the gas-phase dissociation PdF(acac)⁺ → PdF + acac⁺ (rearranged), acac: acetylacetonato
functional: ωB97M-V//ωB97X-D3(BJ)
remark: not checked against measurements
dissociation energy at 0 K: 2.15 eV

corundum (Al₂O₃), Sn substituting for Al (Sn_Al), M_tot = 1 μ_B at q = 0, M_tot = 0 μ_B at q = -1
functional: DFT-HSE06
remark: one charge is never the lowest (negative U); such values missed their lab check
relaxation energy (charge 0, from the geometry of charge -1): 1.51 eV
Huang Rhys factor (charge 0, from the geometry of charge -1): 30
effective phonon energy (charge 0, along the 0/-1 configuration coordinate): 42 meV
relaxation energy (charge -1, from the geometry of charge 0): 1.56 eV
Huang Rhys factor (charge -1, from the geometry of charge 0): 33
effective phonon energy (charge -1, along the 0/-1 configuration coordinate): 40 meV

the reaction Ni(EtCp)2* → Ni(EtCp)* + (EtCp)* on Al/Ni-terminated NiAl(110) precovered with 11.0 H per nm², 1.64 nm² cell
functional: r2SCAN+rVV10//rev-vdW-DF2
remark: the same calculation in rev-vdW-DF2 missed its lab check on clean surfaces' barriers; the clean surface's value is doubtful
energy of the transition state less that on the clean surface, both relative to the gas: 0.13 eV

Ti₂AlN [#194], bound B–vacancy pair, with the vacancy on the N site,, vacancy creation plus B insertion beside 6 Ti, B₂H₆ dissociating to supply B and give off H₂, removed N at the pure element's chemical potential
functional: PBEsol on rescaled r2SCAN geometries
remark: not checked against measurements
solution energy (without zero-point energy): 3.20 eV
solution energy (with zero-point energy from r2SCAN): 2.89 eV

RhCp adsorbed on Si-terminated MnP-type RhSi(011) (axes b < a < c) precovered with 15.2 Si per nm², in-plane cell area 1.58 nm²
functional: optB88-vdW//rev-vdW-DF2
remark: the same calculation in rev-vdW-DF2 missed its lab check on clean surfaces
formation energy (against Rh(s), CH4(g) and H2(g)): 4.30 eV
change in adsorption energy from the clean surface (positive if weaker): -0.15 eV

the reaction CHC(O)CCHCO* → CHC(O)CCHC* + O* on Ir(100)
functional: r2SCAN+rVV10//rev-vdW-DF2
remark: the same calculation in rev-vdW-DF2 missed its lab check
activation barrier from the adsorbed reactant: 1.07 eV

ScSi(010) slab with one Pd atom substituted at the Si site 2.1 Å below its Sc-terminated surface, axes c < a < b
functional: BEEF-vdW on rescaled rev-vdW-DF2 geometries
remark: the same calculation in rev-vdW-DF2 missed its lab check on pure metals
substitution energy (Pd taken from solid Pd, Si returned to solid Si): 0.44 eV

second TS of aqueous Ge–Si bond scission by the HF/H₃O⁺ pair in GeH(SiH₃)₂-SiH₃ (a molecular model of SiGe), 3 further explicit waters, etchant at 1 mol/L, its parts already together, dissociative path; at this point: Ge-F forms
functional: B3LYP-D4/C-PCM
Ge-Si distance (bond to the leaving group): 3.368 Å
magnitude of the imaginary frequency: 135 cm-1
Ge-F distance (forming bond): 2.451 Å
angle between the forming bond and the bond to the leaving group: 55 degrees

O vacancy near the interface between monoclinic HfO₂(001) and amorphous SiO₂, HfO₂ on top, 0.8 Å into the monoclinic HfO2 from interface 2, total charge 0, reaction: among the atoms of the O vacancy + H2, a step that forms Hf-H
functional: r2SCAN+rVV10
remark: one path at one site in one model; not checked against measurements
energy of the final state relative to the neutral site alone and H2 in the gas: -2.20 eV

the aqueous oxidation of the Si-H bond of SiH2(SiH3)-H (a cluster model of silicon) by H2O2 with HF, 3 further explicit waters, etchant at 1 mol/L, its parts already together, multistep oxidation
functional: PBE0-D3(BJ)/SMD//B3LYP-D4
remark: this method missed its lab check
Gibbs energy of the reactant complex relative to the separated reactants (25 °C): 27.6 kJ/mol
Gibbs energy of the first transition state relative to the separated reactants (Si-F forms and 2 H transfers, 25 °C): 86.3 kJ/mol
Gibbs energy of the intermediate relative to the separated reactants (adduct, 25 °C): 78.8 kJ/mol
Gibbs energy of the second transition state relative to the separated reactants (H-O forms, Si-H breaks, O-O breaks and H transfer, 25 °C): 129.9 kJ/mol
Gibbs energy of the product complex relative to the separated reactants (25 °C): -394.1 kJ/mol

gaseous BMe2(CH2SiMe3), name: dimethyl(trimethylsilylmethyl)borane
functional: ωB97M-V//ωB97X-D3(BJ)
change in the cation's energy on relaxing from the neutral's geometry: -0.84 eV

gas-phase protolysis Pt(CH3)CpCl2 + HCl → PtCpCl3 + CH4
functional: ωB97M-V//ωB97X-D3(BJ)
remark: this method missed its lab check on transition metals' reaction enthalpies
reaction enthalpy at 298 K: -11.8 kJ/mol
Gibbs energy of reaction at 100 °C and 1 bar: -15.4 kJ/mol
Gibbs energy of reaction at 200 °C and 1 bar: -16.0 kJ/mol
Gibbs energy of reaction at 300 °C and 1 bar: -16.5 kJ/mol
Gibbs energy of reaction at 400 °C and 1 bar: -16.8 kJ/mol

ordered Hf₀.₅Zr₀.₅O₂ [#7], C substituting for O (C_O), polar orthorhombic phase, Hf and Zr in alternate (001) planes, charge +3, at a 4-fold site of O, C1 symmetry, local vibrational mode: the highest of 2
functional: DFT-r2SCAN
share of the mode's kinetic energy (on the defect's C): 0.60
share of the mode's kinetic energy (on an O 1.39 Å from the defect's C): 0.22
share of the mode's kinetic energy (on an O 1.40 Å from the defect's C): 0.17

amorphous ternary oxide containing gallium and zinc in a mole ratio of 1 to 1, O atom (bonded to 2 Ga and 1 Zn; 3.20 Å from the defect) at an O vacancy holding one H (charge +1; as H on metal; the missing O was bonded to 2 Ga and 1 Zn; nearest metals Ga at 1.6 Å, Ga at 2.0 Å, Zn at 2.5 Å, Zn at 3.1 Å and Zn at 3.3 Å)
functional: DFT-r2SCAN
remark: not checked against measurements; a learned potential made the glass; without the cell's charged background, about 0.2 eV higher per unit of positive charge; with the core hole its sign may differ
initial-state O 1s binding-energy shift (relative to its element's mean in the defect-free film): -0.68 eV
initial-state O 1s binding-energy shift (relative to the same atom without the defect): 0.01 eV

a Si dangling bond (backed by two C and one O) near the interface of SiO2 on 3C-SiC(001), 0.8 Å into the 3C-SiC from interface 1, total charge 0, reaction: Si• + H2O → Si-OH + H
functional: DFT-HSE06
remark: one path at one site in one model; the bonds that change differ from those named; the products have a lower arrangement; not checked against measurements
energy of the final state relative to the neutral dangling bond alone and H2O in the gas: 1.66 eV

W₂C [#162], Cr substituting for W (Cr_W), chemical-potential range limited by precipitation of the pure elements or by vacancies forming spontaneously, without other compounds as competing phases
functional: DFT-r2SCAN
remark: not checked against measurements
solution energy (W-rich, Cr from bulk Cr): -0.06 eV
solution energy (C-rich, Cr from bulk Cr): -0.10 eV